First-principles data

Q: What does LDA give for HgSnS3 [R-3]?
A: The reciprocal of the direction-averaged inverse hole effective mass is 0.389 m0.

Q: What does optB86b-vdW give for an ultrathin sheet of Mo2SSe3 (+1.6% in-plane biaxial strain)?
A: The reciprocal of the direction-averaged inverse hole effective mass is 3.019 m0.

Q: What does r2SCAN give for the barium hafnium titanium oxide Ba3HfTi2O9 [P4/mmm] (remark: doubtful)?
A: The reciprocal of the direction-averaged inverse hole effective mass is 1.246 m0.

Q: What does GLLB-SC give for Al2AsSb [Pmn21] (uniaxial strain ∥ [010]: -1.5%)?
A: The reciprocal of the direction-averaged inverse hole effective mass is 0.347 m0.

Q: What does LAK give for the lithium bismuth niobium oxide Li2BiNbO6 [Amm2] (uniaxial strain ∥ [010]: -1.5%) (remark: doubtful)?
A: The reciprocal of the direction-averaged inverse hole effective mass is 3.567 m0.

Task: estimate the PBEsol result for the yttrium lutetium aluminum oxide YLuAl2O6 [P-3m1].
Answer: reciprocal of the direction-averaged inverse hole effective mass 1.270 m0

Q: What does PBE+D3 give for the cadmium zinc oxide CdZn3O4 [Cm] (biaxial ε∥ = +1%, (100) plane)?
A: The reciprocal of the direction-averaged inverse hole effective mass is 0.269 m0.

Task: estimate the LDA result for chalcopyrite CdSiAs2.
Answer: reciprocal of the direction-averaged inverse hole effective mass 0.111 m0

Q: What does PBE give for K2SnBrClI4 [I4mm] (remark: doubtful)?
A: The reciprocal of the direction-averaged inverse hole effective mass is 0.968 m0.

Q: What does PBE give for the zinc cadmium tin oxide ZnCdSn2O6 [R3]?
A: The reciprocal of the direction-averaged inverse hole effective mass is 2.627 m0.

Task: estimate the rev-vdW-DF2 result for the scandium indium gallium oxide Sc2InGaO6 [P-3m1] (biaxial ε∥ = +1.6%, (0001) plane).
Answer: reciprocal of the direction-averaged inverse hole effective mass 0.644 m0

Task: estimate the SCAN result for Li2TaNbO6 [C2] (+2% biaxial strain in the (100) plane, other dimensions held).
Answer: reciprocal of the direction-averaged inverse hole effective mass 1.609 m0

Q: What does mBJ give for Ga2PAs [Pmn21]?
A: The reciprocal of the direction-averaged inverse hole effective mass is 0.265 m0.

Q: What does r²SCAN+rVV10 give for VNiP2S6 [C2] (remark: doubtful)?
A: The reciprocal of the direction-averaged inverse hole effective mass is 2.265 m0.

Q: What does PBE give for the lead zirconium tin oxide Pb2ZrSnO6 [Pmm2]?
A: The reciprocal of the direction-averaged inverse hole effective mass is 0.696 m0.

Q: What does r2SCAN give for BaCaPI [Pmm2]?
A: The reciprocal of the direction-averaged inverse hole effective mass is 1.210 m0.

Q: What does PBEsol give for NaAsNF [R3m]?
A: The reciprocal of the direction-averaged inverse hole effective mass is 1.255 m0.

Q: What does PBEsol give for an ultrathin sheet of indium gallium selenide InGaSe2 (keeping the InGaS2 lattice)?
A: The reciprocal of the direction-averaged inverse hole effective mass is 0.267 m0.

Task: estimate the r²SCAN+D4 result for GaLuO3 [R-3] (remark: doubtful).
Answer: reciprocal of the direction-averaged inverse hole effective mass 2.292 m0

Task: estimate the PBE result for Sn3SiO8 [P2] (uniaxial strain ∥ [100]: +2%) (remark: doubtful).
Answer: reciprocal of the direction-averaged inverse hole effective mass 2.194 m0

Q: What does PBEsol give for In2PO5 [P-1] (biaxial ε∥ = -0.5%, (001) plane) (remark: doubtful)?
A: The reciprocal of the direction-averaged inverse hole effective mass is 2.198 m0.

Task: estimate the PBE result for the manganese zinc sulfide MnZn4S5 [P3m1].
Answer: reciprocal of the direction-averaged inverse hole effective mass 0.659 m0 and maximum atom-resolved spin moment 4.296 μB

Q: What does optB88-vdW give for the indium aluminum oxide InAlO3 [R32] (uniaxial ε_[0001] = +2.25%, ε⊥ = 0) (remark: doubtful)?
A: The reciprocal of the direction-averaged inverse hole effective mass is 1.905 m0.

Task: estimate the PBEsol result for SnGeO4 [Pmn21].
Answer: reciprocal of the direction-averaged inverse hole effective mass 1.428 m0

Q: What does PBEsol give for cubic perovskite CsPbF3 (uniaxial strain ∥ [001]: +1.5%)?
A: The reciprocal of the direction-averaged inverse hole effective mass is 0.323 m0, the E(ε) − E(0) is 0.988 meV per atom and the σ_uniaxial (tensile > 0) is 1.194 GPa.

Task: estimate the PBE result for the scandium indium gallium oxide ScInGa2O6 [P-3m1].
Answer: reciprocal of the direction-averaged inverse hole effective mass 2.203 m0

Q: What does PBE give for ZrGe3O8 [P2/m]?
A: The reciprocal of the direction-averaged inverse hole effective mass is 1.628 m0.

Q: What does PBEsol give for RbCaInP2 [P-4m2] (remark: doubtful)?
A: The reciprocal of the direction-averaged inverse hole effective mass is 3.685 m0.

Q: What does RPBE give for the indium gallium aluminum nitride InGa3Al2N6 [Cm] (uniaxial strain ∥ [010]: -1%) (remark: doubtful)?
A: The reciprocal of the direction-averaged inverse hole effective mass is 0.612 m0.

Task: estimate the r²SCAN+rVV10 result for ZrSi3O8 [P3m1].
Answer: reciprocal of the direction-averaged inverse hole effective mass 1.679 m0

Q: What does SCAN give for the scandium indium gallium nitride Sc3In3GaN7 [R3m] ((0001) biaxial strain, ε∥ = +2.25%, ε⊥ = 0)?
A: The reciprocal of the direction-averaged inverse hole effective mass is 0.495 m0.

Task: estimate the PBE result for HfSiC2 [P63mc].
Answer: reciprocal of the direction-averaged inverse hole effective mass 1.415 m0